When rhombohedral FeCuO2 (gap: own, wavelength: 365, period: 100, width: 30, height: 150) is calculated with r2SCAN+U, with independent particles, the n_film(365 nm) is 2.84 and the film extinction coefficient at 365 nm is 1.14.
We ran r2SCAN, with independent particles on InGa2AlBi2Sb2 [R3m] (gap: HSE06, wavelength: 365, period: 100, width: 27, height: 150) and found that its n_film(365 nm) is 4.03 and its film extinction coefficient at 365 nm is 2.46.
We ran r2SCAN, with independent particles on Al5Mn3ReSi3 [P4mm] (gap: HSE06, wavelength: 365, period: 100, width: 30, height: 150) and found that its n_film(365 nm) is 4.35 and its film extinction coefficient at 365 nm is 2.15.
When Rh3ScC [Pm-3m] (gap: HSE06, wavelength: 365, period: 100, width: 30, height: 150) is calculated with r2SCAN, with independent particles, the n_film(365 nm) is 3.35 and the film extinction coefficient at 365 nm is 2.98.
We ran r2SCAN, with independent particles on W23Si44Bi8As2 [P4/mmm] (gap: HSE06, wavelength: 365, period: 100, width: 30, height: 150) and found that its n_film(365 nm) is 3.71 and its film extinction coefficient at 365 nm is 2.31.
We ran r2SCAN, with independent particles on Re4CrN3 [P-6m2] (gap: HSE06, wavelength: 365, period: 100, width: 30, height: 150) and found that its n_film(365 nm) is 3.73 and its film extinction coefficient at 365 nm is 2.55.
We ran r2SCAN, with independent particles on Mo2CuAl5 [P-4m2] (gap: HSE06, wavelength: 365, period: 100, width: 30, height: 150) and found that its n_film(365 nm) is 3.82 and its film extinction coefficient at 365 nm is 2.70.
We ran r2SCAN, with independent particles on Os3O8 [Cmmm] (gap: HSE06, wavelength: 365, period: 100, width: 30, height: 150) and found that its n_film(365 nm) is 2.01 and its film extinction coefficient at 365 nm is 1.27.
When Re2TaTi [R-3m] (gap: HSE06, wavelength: 365, period: 100, width: 30, height: 150) is calculated with PBEsol, with independent particles, the n_film(365 nm) is 4.16 and the film extinction coefficient at 365 nm is 3.33.
We ran r2SCAN with the gap of VASP's vdW-DF-cx, with independent particles on 3R-MoS2 (gap: own, wavelength: 365, period: 100, width: 30, height: 150) and found that its n_film(365 nm) is 3.10 and its film extinction coefficient at 365 nm is 2.06.
When AgLi5Sb2 [P-4m2] (gap: HSE06, wavelength: 365, period: 100, width: 30, height: 150) is calculated with r2SCAN with the gap of HSE06, with independent particles, the n_film(365 nm) is 4.65 and the film extinction coefficient at 365 nm is 2.20.
We ran r2SCAN, with independent particles on MnB4 [P21/c] (gap: HSE06, wavelength: 365, period: 100, width: 30, height: 150) and found that its n_film(365 nm) is 3.40 and its film extinction coefficient at 365 nm is 2.43.
When Ag3Ge5P6 [I-43m] (gap: own, wavelength: 365, period: 100, width: 30, height: 150) is calculated with r2SCAN with the gap of VASP's r2SCAN+rVV10, with independent particles, the n_film(365 nm) is 3.93 and the film extinction coefficient at 365 nm is 2.64.
When InRu3CoSc3 [R-3m] (gap: HSE06, wavelength: 365, period: 100, width: 30, height: 150) is calculated with r2SCAN, with independent particles, the n_film(365 nm) is 3.35 and the film extinction coefficient at 365 nm is 2.65.
We ran r2SCAN, with independent particles on TaIrGe [F-43m] (gap: own, wavelength: 365, period: 100, width: 30, height: 150) and found that its n_film(365 nm) is 4.42 and its film extinction coefficient at 365 nm is 3.20.
We ran r2SCAN with the gap of HSE06, with independent particles on ZrRuTe [F-43m] (gap: HSE06, wavelength: 365, period: 100, width: 30, height: 150) and found that its n_film(365 nm) is 4.60 and its film extinction coefficient at 365 nm is 2.77.
When AlMoSi [P3112] (gap: HSE06, wavelength: 365, period: 100, width: 30, height: 150) is calculated with PBEsol, with independent particles, the n_film(365 nm) is 4.02 and the film extinction coefficient at 365 nm is 2.40.
We ran r2SCAN, with independent particles on InY2Si2 [P4/mbm] (gap: HSE06, wavelength: 365, period: 100, width: 30, height: 150) and found that its n_film(365 nm) is 2.52 and its film extinction coefficient at 365 nm is 3.15.
When Ru4Fe8Ta11Hf2Sr5Sb13S5 [P-4m2] (gap: HSE06, wavelength: 365, period: 100, width: 30, height: 150) is calculated with r2SCAN, with independent particles, the n_film(365 nm) is 3.05 and the film extinction coefficient at 365 nm is 2.32.
When RuTe2 [Pa-3] (gap: own, wavelength: 365, period: 100, width: 30, height: 150) is calculated with r2SCAN, with independent particles, the n_film(365 nm) is 4.17 and the film extinction coefficient at 365 nm is 2.80.
We ran r2SCAN with the gap of G0W0 from r2SCAN, with independent particles on NiO2 [C2/m] (gap: G0W0, wavelength: 365, period: 100, width: 30, height: 150) and found that its n_film(365 nm) is 3.07 and its film extinction coefficient at 365 nm is 2.70.
When ordered Ga0.5Al0.5Bi [I-42d] (gap: HSE06, wavelength: 365, period: 100, width: 30, height: 150) is calculated with r2SCAN, with independent particles, the n_film(365 nm) is 4.14 and the film extinction coefficient at 365 nm is 2.51.
When La6Al16Sn16Sb21 [P-3m1] (gap: HSE06, wavelength: 365, period: 100, width: 30, height: 150) is calculated with r2SCAN, with independent particles, the n_film(365 nm) is 3.90 and the film extinction coefficient at 365 nm is 2.35.